DFT-PBE run on KNaPb7 (space group P3m1) (remark: doubtful: the cell and its end members may not have kept one structure) finished: energy of mixing from K2Pb7 and Na2Pb7 in the P-3m1 structure = 0.645 meV/atom
DFT-r2SCAN run on ScGe2SbTe5 (space group P3m1) finished: theoretical widest gap near the Fermi level = 0.358 eV, theoretical gap between filled and empty levels = 0.358 eV
DFT-PBEsol run on InGa3Sb4 (space group P-43m) finished: bulk modulus = 49 GPa
DFT-PBE run on (001) orthorhombic platinum silicide surface, 11.8 Å slab (remark: doubtful: it includes the strain energy of another functional's geometry) finished: surface energy = 1.41 J/m²
SevenNet-l3i5 (machine-learned potential) run on (110) chalcopyrite silver gallium sulfide surface, 6.0 Å slab finished: surface energy = 0.37 J/m²
DFT-PBEsol run on Cu2CdTiS4 (space group I-42m), (100) surface, 10.9 Å film finished: mean distance to the nearest neighbour = 2.251 Å, distance between the film's outermost nuclei = 11.04 Å, shortest distance between two atoms = 2.145 Å
DFT-PBE run on BiSbTe3, sheet finished: ionization potential = 5.20 eV
DFT-r2SCAN run on rubidium hexafluorosilicate (Rb2SiF6) (space group Fm-3m) finished: volume = 16.4 Å³ per atom
PET-MAD-S 1.6 (machine-learned potential) run on Au4ZnCd3 (space group R-3m) (remark: doubtful: it relaxed to a cell whose proportions differ from the given one's by over 8%) finished: elastic constant C11 = 73.44 GPa, elastic constant C12 = 76.99 GPa, elastic constant C13 = 93.66 GPa, elastic constant C33 = 159.5 GPa, elastic constant C44 = 28.06 GPa, highest zone-centre vibration of the computed cell = 168.8 cm⁻¹
PBE+D3(BJ) run on HfZrS2Se2 (space group Pm), Sb at the Se position (next to 2 Hf and 1 Zr), substituted fraction x = 1/8 finished: substitution energy = 2.51 eV
PBE+D3(BJ) run on WMoTe4 (space group Cm) finished: hole mass (harmonic mean over directions) = 1.443 m_e
PBE+D3(BJ) run on NbSTe (space group R3m), free-standing 2D crystal, 2-layer stack finished: cleavage energy = 0.64 J/m²